a search for surface states (r2SCAN) run on Ag2HgSnSe2S2 in C2 (remark: a narrow gap among heavy atoms, without spin-orbit coupling) finished: calculated intrusion of empty surface bands into the bulk gap = 0.00 eV, calculated in-gap extent of occupied surface states above the bulk VBM = 0.00 eV, calculated total in-gap energy width of surface states = 0.00 eV
DFT (r2SCAN) run on NbNiAl in Amm2 (remark: the magnetic order is undecided) finished: magnetic moment per atom = 0.22 μB per atom
RPBE run on DyMn6Ge6 in P6/mmm, (10-10) surface plane, slab: large finished: energy of adsorption of OH (GGA-RPBE) = -1.17 eV
DFT (r2SCAN) run on La3Ni3Zn in Cmcm finished: ΔH_f = -0.30 eV per atom